We ran HISS on oxygen vacancy (V_O) in amorphous indium gallium zinc oxide with In:Ga:Zn = 1:2:1 (171-atom supercell, sample 3, E_F at the CBM, referenced to ½O₂) (remark: a learned potential made the glass; not checked against measurements; corrected for the glass's own relaxation) and found that its formation energy of the most favorable site in the +2 charge state is 3.53 eV.
We ran HSE06 hybrid DFT on missing oxygen atom in amorphous Ga-Zn oxide with an Ga-to-Zn atomic ratio of 5:1 (174-atom supercell, sample 5, E_F at the CBM, referenced to ½O₂) (remark: a learned potential made the glass; not checked against measurements) and found that its formation energy of the most favorable site in the +2 charge state is 3.41 eV and its formation energy of the most favorable site in the 0 charge state is 2.55 eV.
We ran DD-PBE0 on interstitial hydrogen in amorphous InGaZnO₄ quenched at 3 K/ps (168-atom supercell, sample 5, E_F at the CBM, referenced to ½H₂) (remark: a learned potential made the glass; not checked against measurements) and found that its formation energy of the most favorable site in the +1 charge state is -0.43 eV and its formation energy at the most stable site in charge state -1 (hydride only at charge -1) is 0.26 eV.
When missing oxygen atom in amorphous Ga-Zn oxide with an Ga-to-Zn atomic ratio of 1:2 (156-atom supercell, sample 4, E_F at the CBM, referenced to ½O₂) is calculated with r2SCAN meta-GGA (remark: a learned potential made the glass; not checked against measurements), the formation energy of the most favorable site in the +2 charge state is 2.63 eV and the formation energy of the most favorable site in the 0 charge state is 2.97 eV.
We ran r2SCAN meta-GGA on interstitial H in amorphous In-Ga-Zn oxide (In:Ga:Zn = 2:1:3) (162-atom sample no. 2, Fermi level at the conduction band minimum, against ½H2) (remark: a learned potential made the glass; not checked against measurements; includes a lasting rearrangement of the glass) and found that its defect formation energy at the lowest-energy site (q = -1, OH beside two trapped electrons) is 0.16 eV.
We ran DD-PBE0 on oxygen vacancy (V_O) in amorphous indium gallium zinc oxide with In:Ga:Zn = 1:3:2 (168-atom supercell, sample 1, E_F at the CBM, referenced to ½O₂) (remark: a learned potential made the glass; not checked against measurements; corrected for the glass's own relaxation) and found that its formation energy of the most favorable site in the +2 charge state is 3.58 eV.
We ran r2SCAN meta-GGA on oxygen vacancy (V_O) in amorphous indium gallium zinc oxide with In:Ga:Zn = 5:1:3 (168-atom supercell, sample 1, E_F at the CBM, referenced to ½O₂) (remark: a learned potential made the glass; not checked against measurements; corrected for the glass's own relaxation; the neutral vacancy may ionise in a larger cell) and found that its formation energy of the most favorable site in the 0 charge state is 2.58 eV.
We ran HSE06 (relaxed in HSE06) on oxygen vacancy (V_O) in amorphous indium gallium zinc oxide with In:Ga:Zn = 1:3:6 (154-atom supercell, sample 2, E_F at the CBM, referenced to ½O₂) (remark: a learned potential made the glass; not checked against measurements; corrected for the glass's own relaxation) and found that its formation energy of the most favorable site in the +2 charge state is 2.31 eV.
When interstitial H in amorphous In-Ga oxide (In:Ga = 2:1) (180-atom sample no. 4, Fermi level at the conduction band minimum, against ½H2) is calculated with r2SCAN meta-GGA (remark: a learned potential made the glass; not checked against measurements; the trap may ionise in a larger cell; includes a lasting rearrangement of the glass), the defect formation energy at the lowest-energy site (q = -1, OH beside two trapped electrons) is 0.51 eV.
When H interstitial in amorphous Ga-Zn-O (Ga:Zn = 1:1) (162-atom supercell, sample 3, E_F at the CBM, referenced to ½H₂) is calculated with DD-PBE0 (remark: a learned potential made the glass; not checked against measurements; includes a lasting rearrangement of the glass), the defect formation energy at the lowest-energy site (q = -1, OH beside two trapped electrons) is -0.78 eV.
When an O vacancy in amorphous In-Ga-Zn oxide (In:Ga:Zn = 10:1:1) (177-atom sample no. 5, Fermi level at the conduction band minimum, against ½O2) is calculated with DD-PBE0 (remark: a learned potential made the glass; not checked against measurements), the formation energy of the most favorable site in the +2 charge state is 1.80 eV and the formation energy of the most favorable site in the 0 charge state is 1.92 eV.
We ran HISS on oxygen vacancy (V_O) in amorphous indium gallium zinc oxide with In:Ga:Zn = 4:1:1 (174-atom supercell, sample 7, E_F at the CBM, referenced to ½O₂) (remark: a learned potential made the glass; not checked against measurements) and found that its formation energy of the most favorable site in the +2 charge state is 2.76 eV.
We ran r2SCAN meta-GGA on an O vacancy in amorphous In-Zn oxide (In:Zn = 1:5) (150-atom sample no. 4, Fermi level at the conduction band minimum, against ½O2) (remark: a learned potential made the glass; not checked against measurements; corrected for the glass's own relaxation; the neutral vacancy may ionise in a larger cell) and found that its formation energy of the most favorable site in the 0 charge state is 2.99 eV.
When an O vacancy in amorphous In-Ga-Zn oxide (In:Ga:Zn = 5:1:6) (162-atom sample no. 4, Fermi level at the conduction band minimum, against ½O2) is calculated with r2SCAN meta-GGA (remark: a learned potential made the glass; not checked against measurements; corrected for the glass's own relaxation), the formation energy of the most favorable site in the +2 charge state is 1.91 eV.
When oxygen vacancy (V_O) in amorphous indium gallium zinc oxide with In:Ga:Zn = 2:3:1 (174-atom supercell, sample 5, E_F at the CBM, referenced to ½O₂) is calculated with HISS (remark: a learned potential made the glass; not checked against measurements), the formation energy of the most favorable site in the +2 charge state is 2.97 eV and the formation energy of the most favorable site in the 0 charge state is 3.15 eV.
We ran HISS on H interstitial in amorphous In-Ga-O (In:Ga = 3:1) (180-atom supercell, sample 3, E_F at the CBM, referenced to ½H₂) (remark: a learned potential made the glass; not checked against measurements) and found that its formation energy of the most favorable site in the +1 charge state is -1.03 eV, its formation energy at the most stable site in charge state -1 (hydride only at charge -1) is 0.80 eV and its defect formation energy at the lowest-energy site (q = -1, OH beside two trapped electrons) is 0.33 eV.
We ran DD-PBE0 on interstitial H in amorphous In-Ga-Zn oxide (In:Ga:Zn = 2:1:2) (161-atom sample no. 5, Fermi level at the conduction band minimum, against ½H2) (remark: a learned potential made the glass; not checked against measurements; includes a lasting rearrangement of the glass) and found that its defect formation energy at the lowest-energy site (q = -1, OH beside two trapped electrons) is 0.09 eV.
We ran HSE06 (relaxed in HSE06) on missing oxygen atom in amorphous In-Zn oxide with an In-to-Zn atomic ratio of 1:1 (162-atom supercell, sample 1, E_F at the CBM, referenced to ½O₂) (remark: a learned potential made the glass; not checked against measurements; corrected for the glass's own relaxation) and found that its formation energy of the most favorable site in the +2 charge state is 1.76 eV.
When H at an interstitial site in amorphous In-Ga-Zn oxide (In:Ga:Zn = 1:4:1 at. ratio) (174-atom supercell, sample 4, E_F at the CBM, referenced to ½H₂) is calculated with DD-PBE0 (remark: a learned potential made the glass; not checked against measurements), the formation energy of the most favorable site in the +1 charge state is -0.51 eV, the formation energy at the most stable site in charge state -1 (hydride only at charge -1) is 0.22 eV and the defect formation energy at the lowest-energy site (q = -1, OH beside two trapped electrons) is -0.75 eV.